DFT results

the aqueous cleavage of the Ge-O bond of Ge(OH)3-OSi(OH)3 (a cluster model of SiGe's oxide) by HCl, 3 further explicit waters, etchant at 1 mol/L, its parts already together, associative path / ωB97M-V/SMD//B3LYP-D4 (remark: this method missed its lab check) / activation free energy at 25 °C (largest rise from the reactants or any earlier minimum): 23.4 kJ mol⁻¹ / lg(k/s⁻¹) per bond from Eyring theory at 25 °C and c(preassociated etchant) = 1 mol/L: 8.7
Zr–N bond-breaking step in wet etching of surface-oxidized zirconium nitride by aqueous HF with H₃O⁺ (Zr(OH)₃-NH₂ cluster), with 3 extra waters treated explicitly, 1 mol L⁻¹ preassembled etchant, metal first coordinates the incoming group / ωB97M-V/SMD//B3LYP-D4 (remark: this method missed its lab check; the metal has fewer neighbors than in many solids, so may react far more easily than its film; the metal may hold too few waters; ωB97M-V's barriers on metals are below measured ones) / activation free energy at 25 °C (largest rise from the reactants or any earlier minimum): 43.2 kJ mol⁻¹ / lg(k/s⁻¹) per bond from Eyring theory at 25 °C and c(preassociated etchant) = 1 mol/L: 5.2